{"formula": "CsCuAuBr6", "sg": "P1, triclinic", "xc": "r2SCAN+rVV10", "heat of formation [eV per atom]": -0.66}
{"formula": "SrPdCuSb2", "sg": "I-4m2, tetragonal", "xc": "r²SCAN", "L*": 73, "CIE 1976 a* coordinate": 2, "b*": -6, "CIE 1976 a,b chroma": 6}
{"formula": "Nb6WMo5", "sg": "Immm, orthorhombic", "xc": "r²SCAN", "spectral extent of optical hyperbolicity [eV]": 0.00, "⟨ε2^inter⟩ (800–2500 nm)": 31}
{"formula": "CsTlCoCl6", "sg": "C2, monoclinic", "xc": "r2SCAN+U+rVV10 shifted to the HSE06 gap", "long-wavelength limit of the optical refractive index n∞": 1.77, "high-frequency relative permittivity": 3.13, "real refractive index (589 nm)": 1.82, "birefringence in the long-wavelength limit": 0.037, "birefringence Δn at 589 nm": 0.050, "Abbe number Vd": 20}
{"formula": "Rb2HgGeO4", "sg": "I-4, tetragonal", "xc": "r²SCAN", "absolute value of the nuclear quadrupole coupling constant of oxygen [MHz]": 6.10, "O NQR frequency ν_NQR (highest line) [MHz]": 1.77}
{"formula": "Sc2BiSe", "sg": "R3m", "xc": "r²SCAN", "Sc 3d partial density of states at the Fermi level per eV per Sc atom": 1.00, "Bi 6s partial density of states at the Fermi level per eV per Bi atom": 0.005, "Bi 6p partial density of states at the Fermi level per eV per Bi atom": 0.11, "Se 4p partial density of states at the Fermi level per eV per Se atom": 0.038}
{"formula": "CaY2F8", "sg": "C2/m, monoclinic", "xc": "r²SCAN", "nearest-neighbour Y–F distance [Å]": 2.25, "nearest-neighbour Ca–F distance [Å]": 2.36}
{"formula": "Sc4Pt2CuAu", "sg": "R-3m", "xc": "r²SCAN", "electron occupation of the 5d subshell per gold atom": 9.6, "DOS-weighted average of E − EF over occupied Au 5d states [eV]": -5.45}
{"formula": "BaLaAs2Se6", "sg": "P21/c, monoclinic", "xc": "r2SCAN+rVV10", "average volume per atom [Å^3/atom]": 27.3}
{"formula": "FeNi2Ga3", "sg": "P4/mmm, tetragonal", "xc": "r²SCAN", "remark": "With all its spins parallel, the crystal lies 2.0 meV per spin above this order in r2SCAN, which is far less than in the model. So its spins don't follow the model, and none of these values can be relied on", "avg. spin mag. moment per Fe (own + induced) [μB]": 2.49}
{"formula": "Ti5NbGa4", "sg": "P4/mmm", "xc": "r²SCAN", "electron occupation of the 3d subshell per titanium atom": 2.9, "DOS-weighted average of E − EF over occupied Ti 3d states [eV]": -1.45, "electron occupation of the 4d subshell per niobium atom": 4.4, "DOS-weighted average of E − EF over occupied Nb 4d states [eV]": -1.37, "electron occupation of the 4s subshell per gallium atom": 1.1, "DOS-weighted average of E − EF over occupied Ga 4s states [eV]": -6.96}
{"formula": "TlBi2CuS4", "sg": "Cmcm, orthorhombic", "xc": "r2SCAN+rVV10", "computed lowest direct bandgap including spin-orbit interaction [eV]": 0.33}